First-principles data

At the r²SCAN+rVV10 level, a (110)-oriented ZnRu4Ti5 surface (space group P4/mmm, #123) (8.6 Å film) (remark: doubtful: it includes the strain energy of another functional's geometry) shows a surface energy of 2.8 J/m^2. At the r²SCAN level, the (10-10) surface of CaVGe3 (space group P63/mmc) (21.3 Å film) shows a surface energy of 1.0 J/m^2.